Crystal & Space group & Functional & Remark & Bulk over shear modulus & Longitudinal sound speed [km/s] & Transverse sound speed [km/s] & Mean sound speed [km/s] & Debye temperature [K] & Minimum lattice thermal conductivity [W/(m K)] \\
\hline
Ca$_{10}$Si$_{6}$F & I$\bar{4}$2m & r2SCAN & metallic, and in good metals electrons carry most of the heat & 1.66 & 6.05 & 3.50 & 3.89 & 395 & 0.85 \\